First-principles data

With PBE, we obtain for YCo3AlSi (space group P-6m2, no. 187) a ρ_calc of 6.263 g/cc and an average nearest-neighbor distance of 2.444 Å.